* BaO$_{6}$Ru$_{2}$Sn (P4/mmm, no. 123), under an applied pressure of 8 GPa: DFT (PBE) (remark: doubtful: the k-mesh, or the interpolation on it, may be too coarse) electronic density of states near the Fermi level (within about 0.2 eV) 0.721 states/eV per atom